At the r2SCAN molecular dynamics level, a primary Ga recoil in GaN (P63mc) (wurtzite phase, 74 eV PKA bonded to 4 N, 192 atoms, T = 0 K, launched ~3° off [11-20] and 33° off the vector to a bonded neighbor, aimed to miss the Ga atom 3.2 Å ahead by 0.2 Å, one MD run) (remark: the pseudopotentials are a few % off in the closest collision) shows a t(E_pot,max) of 112.0 fs, a displacement of the primary knock-on atom from its lattice site at maximum potential energy of 2.48 Å, a closest approach between any two gallium atoms in the cell of 1.30 Å, a minimum Ga–N distance reached in the cell of 1.38 Å and a closest approach between any two nitrogen atoms in the cell of 1.37 Å.